Calculations on monoclinic Ag8Ge4Hg3PdS8Te8 (C2, #5) with r2SCAN+rVV10 yield a B0 of 45 GPa.
Calculations on tetragonal BeLiP (P4/nmm, #129) with HSE yield a calculated lowest direct bandgap of 2.24 eV.
With r²SCAN, we obtain for monoclinic C2HfZr2 (C2/c, #15) a surface formation energy of the most favourable termination of the easiest face at the C-rich extreme of 1.82 J/m^2 and a WF of the most easily formed facet in its most stable termination at the carbon-rich chemical potential limit of 3.23 eV.
Calculations on the (210) surface of BiPtS (P213) with r²SCAN yield a γ_surf of 0.48 J/m^2.